Task: estimate the r²SCAN+rVV10 result for La4CoCl5 (C2/m, no. 12).
Answer: m_h* (∥ b) 1.1 m0, m*_h (16° off [10−1]) 2.8 m0 and hole eff. mass (23° from bc-plane normal) 8.2 m0

Task: estimate the r²SCAN result for NdCuW2O8 (P-1).
Answer: effective mass of holes at 9° to the b-axis 2.7 m0, hole eff. mass (4° from bc-plane normal) 3.9 m0 and effective mass of holes at 11° to the c-axis 13 m0